According to DFT-LDA, Hf2ZrNbO8 in Pmm2, no. 25 (+1.2% biaxial strain in the (010) plane) has an energy relative to the unstrained cell of 3.077 meV/atom and a mean in-plane stress, positive in tension of 4.072 GPa.
According to PET-MAD-S 1.6 (machine-learned potential), Hf4ZrN5 in I4/mmm, no. 139 (+1% biaxial strain in the (001) plane) has an energy relative to the unstrained cell of 4.000 meV/atom and a mean in-plane stress, positive in tension of 5.324 GPa.
According to GGA-PBEsol, GeSi2O6 in C222, no. 21 (+3% biaxial strain in the (010) plane, other dimensions held) has an energy relative to the unstrained cell of 21.78 meV/atom and a mean in-plane stress, positive in tension of 7.954 GPa.
At the GGA-PBE level, CsScMo2O8 in P-3m1, no. 164 (-0.5% uniaxial strain along [1-100]) shows an energy relative to the unstrained cell of 0.085 meV/atom and a uniaxial stress, positive in tension of -0.303 GPa.
According to PET-MAD-S 1.6 (machine-learned potential), Ga3Al3N4P2 in Cm, no. 8 (-3.6% biaxial strain in the (001) plane) has an energy relative to the unstrained cell of 28.14 meV/atom and a mean in-plane stress, positive in tension of -9.517 GPa.
According to revPBE+D3(BJ), Ba2PCl in R-3m, no. 166 (-0.8% uniaxial strain along [11-20]) has an energy relative to the unstrained cell of 0.284 meV/atom and a uniaxial stress, positive in tension of -0.331 GPa.
According to vdW-DF-C09, 3C-AlN (+1% biaxial strain in the (111) plane) has an energy relative to the unstrained cell of 3.059 meV/atom and a mean in-plane stress, positive in tension of 4.536 GPa.
At the GGA-PBE level, delafossite CuInO2 in R-3m (+2.25% biaxial strain in the (11-20) plane, other dimensions held) shows an energy relative to the unstrained cell of 13.86 meV/atom and a mean in-plane stress, positive in tension of 6.399 GPa.
According to PET-OMat-S+D3(BJ) (machine-learned potential), In8N5P3 in P3m1, no. 156 (-1.5% biaxial strain in the (0001) plane) has an energy relative to the unstrained cell of 3.946 meV/atom and a mean in-plane stress, positive in tension of -2.256 GPa.
According to EAM (force field), CoPd in P3m1, no. 156 (-0.75% uniaxial strain along [1-100]) has an energy relative to the unstrained cell of 0.393 meV/atom and a uniaxial stress, positive in tension of -1.267 GPa.
According to SevenNet-l3i5 (machine-learned potential), Nb5MoC3N3 in P3m1, no. 156 (-1.5% biaxial strain in the (0001) plane) has an energy relative to the unstrained cell of 6.761 meV/atom and a mean in-plane stress, positive in tension of -6.725 GPa.
According to SCAN, YScInN3 in I4mm, no. 107 (-3% biaxial strain in the (100) plane, other dimensions held) has an energy relative to the unstrained cell of 38.50 meV/atom and a mean in-plane stress, positive in tension of -15.92 GPa.